At the rSCAN level, ordered Cd₀.₇₅Zn₀.₂₅Te₀.₇₅S₀.₂₅ (space group Pmm2) (remark: doubtful: it includes the strain energy of another functional's geometry) shows an energy of mixing ΔE_mix (reference states: Cd₃ZnS₄ and Cd₃ZnTe₄, both in space group Pmm2) of 38.97 meV per atom.